Calculated properties

LiSrBi in P4/nmm | DFT (r2SCAN) | c44 24.80 GPa | νH 0.206 | polycrystalline longitudinal sound velocity 3.314 km s⁻¹ | transverse acoustic velocity vT in polycrystalline form 2.016 km s⁻¹ | Debye temperature from elastic constants 214.8 K
TiNbMo2 in Fm-3m | DFT-PBEsol | c44 36.25 GPa | νH 0.389 | polycrystalline longitudinal sound velocity 5.623 km s⁻¹ | transverse acoustic velocity vT in polycrystalline form 2.399 km s⁻¹ | Debye temperature from elastic constants 321.9 K
Ti4VN4 in I4/m | SevenNet-l3i5 (machine-learned potential) | c44 108.4 GPa | νH 0.278 | polycrystalline longitudinal sound velocity 8.753 km s⁻¹ | transverse acoustic velocity vT in polycrystalline form 4.851 km s⁻¹ | Debye temperature from elastic constants 737.5 K
HfZr2Ag in P4/mmm | SevenNet-0 (machine-learned potential) (remark: doubtful: it relaxed to a cell whose proportions differ from the given one's by over 8%) | c44 30.18 GPa | νH 0.431 | polycrystalline longitudinal sound velocity 3.738 km s⁻¹ | transverse acoustic velocity vT in polycrystalline form 1.300 km s⁻¹ | Debye temperature from elastic constants 157.2 K
In3Ga2As2Sb3 in R3m | PET-OMat-S (machine-learned potential) | c44 20.24 GPa | νH 0.274 | empirically estimated Vickers hardness 3.474 GPa | polycrystalline longitudinal sound velocity 3.724 km s⁻¹ | transverse acoustic velocity vT in polycrystalline form 2.079 km s⁻¹ | Debye temperature from elastic constants 218.9 K
LaSc2Al2 in P4/mbm | SevenNet-l3i5 (machine-learned potential) | c44 25.84 GPa | νH 0.311 | polycrystalline longitudinal sound velocity 4.873 km s⁻¹ | transverse acoustic velocity vT in polycrystalline form 2.552 km s⁻¹ | Debye temperature from elastic constants 297.2 K
SrB2C2 in I4/mcm | PET-OMAD-S (machine-learned potential) | c44 57.02 GPa | νH 0.215 | polycrystalline longitudinal sound velocity 8.230 km s⁻¹ | transverse acoustic velocity vT in polycrystalline form 4.961 km s⁻¹ | Debye temperature from elastic constants 721.7 K
Ni2AgIn in P-3m1 | PET-OMat-S (machine-learned potential) | c44 29.88 GPa | νH 0.330 | polycrystalline longitudinal sound velocity 4.355 km s⁻¹ | transverse acoustic velocity vT in polycrystalline form 2.194 km s⁻¹ | Debye temperature from elastic constants 285.4 K